Within HSE06, ordered Sr0.25Ca0.75Hg2 (Cm) (remark: doubtful: the reference from which the result counts may be unsound) is found to have a mixing enthalpy with respect to Imma CaHg2 and Imma SrHg2 of 6.899 meV atom⁻¹.